Computed values

r2SCAN meta-GGA predicts that monoclinic HgSn₂Pb₂S₅ (Cm) (remark: doubtful) has a mh* (harmonic average over directions) of 0.648 m₀.
DFT (PBEsol) predicts that hexagonal Ga₃RhIr₂Zr₃ (P6̄2m) has a V/N of 17 Å³ per atom.
DFT (PBEsol) gives TaRuCu4 (F-43m) a V/N of 12 Å³ per atom.
SevenNet-l3i5 (machine-learned potential) predicts that hexagonal Gd₃O (P6₃22) has a second-order elastic constant C44 of 13.69 GPa, a VRH Poisson's ratio of 0.404, a vL (polycrystal) of 3.466 km s⁻¹, a transverse sound velocity vt of the polycrystalline aggregate of 1.389 km s⁻¹ and a Debye temperature from elastic constants of 166.2 K.
r2SCAN meta-GGA predicts that orthorhombic CuPtF₄ (Immm) has an electronic density of states near the Fermi level (within about 0.2 eV) of 0.257 states/eV per atom, a spin polarisation near the Fermi level of -81.72 % and a largest single-site spin moment (m_max) of 0.573 μB.
rSCAN gives trigonal ZnLiNaS₂ (P3m1) ((0001)-plane biaxial strain: +1.5%) a V/N of 19 Å³ per atom.
HISS predicts that rhombohedral ordered In₀.₈₇₅Ga₀.₁₂₅P₀.₆₂₅Sb₀.₃₇₅ (R3m) (constrained to the In₇GaAs₅Sb₃ lattice) has a calculated energy gap of 0.0 eV.
PBEsol+SOC gives tetragonal Fe₂USi₂ (I4/mmm) ((001)-plane biaxial strain: +2.25%) an electronic density of states near the Fermi level (within about 0.2 eV) of 1.114 states/eV per atom, a largest single-site spin moment (m_max) of 0.432 μB and a maximum absolute site-resolved orbital moment m_orb of 0.545 μB.
r2SCAN meta-GGA predicts that tetragonal CrMo₄Si₃ (I4/mcm) ((100)-plane biaxial strain: -1%) has an electronic density of states near the Fermi level (within about 0.4 eV) of 0.641 states/eV per atom, an energy relative to the unstrained structure of 4.114 meV/atom and a mean in-plane stress (negative in compression) of -4.751 GPa.
HSE06+D3(BJ) predicts that triclinic C₆H₂₂Br₄N₂Sn (P1̄) has a calculated energy gap of 5.2 eV.
PBEsol+D3(BJ) gives tetragonal SnBa₅ (P4/mmm) (remark: doubtful: it includes the strain energy of another functional's geometry) a ΔHf of -0.2 eV/atom.
r2SCAN meta-GGA gives hexagonal PbZnY (P6₃/mmc) a unit-cell parameter a of 4.528 Å, a lattice constant c of 16.29 Å, a ρ_calc of 8.302 g cm⁻³, an average distance from each atom to its closest neighbor of 2.852 Å, a shortest center-to-vertex distance in the Zn coordination polyhedron of 2.728 Å and a distance from Zn to its farthest first-shell neighbor of 2.949 Å.